Simulation summary

## Zr<sub>8</sub>C<sub>5</sub> (space group R-3m)
DFT-r2SCAN results
L* (CIELAB colour): 70
a*: 4
CIE 1976 b* coordinate: 4
CIELAB chroma C*: 6

## SrCuMg<sub>30</sub>O<sub>32</sub> (space group P4/mmm)
r2SCAN+U results
convex hull distance ΔE<sub>hull</sub>: 52 meV per atom
density ρ: 3.77 g/cm³

## C<sub>14</sub>H<sub>8</sub>MnN<sub>8</sub> (space group C2/c)
r2SCAN+rVV10 results
largest local spin moment inside an integration sphere: 4.16 Bohr magnetons

## K3Sc3MoO8 (space group C2/m)
r2SCAN+U results
closest Mo–O contact distance: 2.04 Å
closest Sc–O contact distance: 2.12 Å
closest K–O contact distance: 2.71 Å

## BaB<sub>2</sub>S<sub>4</sub> (space group R-3)
r2SCAN+rVV10 shifted to the HSE06 gap results
refractive index extrapolated to infinite wavelength: 2.09
clamped-ion dielectric permittivity ε(∞): 4.38
n(589 nm): 2.18
long-wavelength refractive-index anisotropy: 0.362
optical birefringence at 589 nm: 0.422
Abbe's number: 17

## La<sub>2</sub>FePtO<sub>6</sub> (space group P-1)
r2SCAN+U results
E(VB) − E(VB−1) in the spin channel of the valence-band maximum: 0.73 eV

## HfTiC (space group Pmmn)
DFT-r2SCAN results
interband ε<sub>2</sub> averaged over 800–2500 nm: 27

## Y<sub>3</sub>Pd<sub>2</sub>Au (space group Cmmm)
DFT-r2SCAN results
real part of the dielectric function at 633 nm: -4.8
imaginary part of the dielectric function at 633 nm: 8.5